Q: What does GGA-PBEsol give for intermetallic TaTiV5Pd (Immm)?
A: The density of states within about 0.2 eV of the Fermi level is 1.442 states/eV per atom.

Q: What does WC give for manganese germanide (Mn8Ge) (I4/mmm) ((001) biaxial strain, ε = +1.6%)?
A: The density of states within about 0.2 eV of the Fermi level is 1.196 states/eV per atom.

Q: What does r²SCAN give for titanium vanadium molybdenum oxide (TiVMo2O6) (R3) (under uniaxial strain of -2% in the [0001] direction)?
A: The density of states within about 0.2 eV of the Fermi level is 0.549 states/eV per atom and the uniaxial stress, positive in tension is -1.609 GPa.

Task: estimate the r2SCAN+rVV10 result for intermetallic CoSn (C2/m).
Answer: density of states within about 0.2 eV of the Fermi level 0.695 states/eV per atom

Q: What does SCAN give for AgInVF6 (F-43m)?
A: The density of states within about 0.2 eV of the Fermi level is 0.907 states/eV per atom, the spin polarisation near the Fermi level is 100 % and the largest spin moment on one atom is 1.028 μB.

Q: What does SCAN+rVV10 give for body-centered cubic wolfram (under uniaxial strain of -1.5% in the [111] direction)?
A: The density of states within about 0.2 eV of the Fermi level is 0.421 states/eV per atom, the mean Fermi velocity is 8.762 10⁵ m/s, the energy relative to the unstrained cell is 5.350 meV/atom and the uniaxial stress, positive in tension is -6.601 GPa.

Task: estimate the PBEsol+SOC result for lanthanum gallium indium oxide (La2Ga2In2O) (I4/mmm) (remark: doubtful: the average over energy may be far from the value at the Fermi level itself, and can even change the other way).
Answer: density of states within about 0.2 eV of the Fermi level 0.638 states/eV per atom

Task: estimate the optB86b-vdW result for intermetallic LaPdAuSn2 (P4/nmm) (under uniaxial strain of +0.75% in the [110] direction).
Answer: density of states within about 0.2 eV of the Fermi level 0.427 states/eV per atom

Task: estimate the BEEF-vdW result for Ge2HfNi2Si2Zr3 (Cm) ((010) biaxial strain, ε = -1.5%) (remark: doubtful: the average over energy may be far from the value at the Fermi level itself, and can even change the other way).
Answer: density of states within about 0.2 eV of the Fermi level 0.550 states/eV per atom

Q: What does r²SCAN give for Cu3Ag3In2 (R-3m) (+1.5% biaxial strain in the (10-10) plane) (remark: doubtful: the k-mesh, or the interpolation on it, may be too coarse)?
A: The density of states within about 0.2 eV of the Fermi level is 0.285 states/eV per atom.

Task: estimate the r2SCAN+SOC result for intermetallic LuNi5 (P6/mmm).
Answer: density of states within about 0.2 eV of the Fermi level 0.731 states/eV per atom, largest spin moment on one atom 0.456 μB and largest orbital moment on one atom, in size 0.034 μB

Task: estimate the mBEEF result for cubic Laves phase Co2Y (Fd-3m) ((111) biaxial strain, ε = +1.6%).
Answer: density of states within about 0.2 eV of the Fermi level 0.744 states/eV per atom, spin polarisation near the Fermi level -55.89 % and largest spin moment on one atom 1.300 μB

Q: What does GGA-PBEsol give for molybdenum chromium nickel nitride (Mo2CrNiN) (P4/mmm)?
A: The density of states within about 0.2 eV of the Fermi level is 1.044 states/eV per atom.

Q: What does LDA+SOC give for CuAl8 (I4/mmm) (on the lattice of NbAl8)?
A: The density of states within about 0.2 eV of the Fermi level is 0.340 states/eV per atom.

Task: estimate the GGA-PBEsol result for intermetallic Co3Pt2Pd2Ni (P-4m2).
Answer: density of states within about 0.2 eV of the Fermi level 1.258 states/eV per atom, spin polarisation near the Fermi level -65.75 % and largest spin moment on one atom 1.875 μB

Q: What does r2SCAN+rVV10 give for Ni4CoAl5 (P4/mmm)?
A: The density of states within about 0.2 eV of the Fermi level is 0.442 states/eV per atom.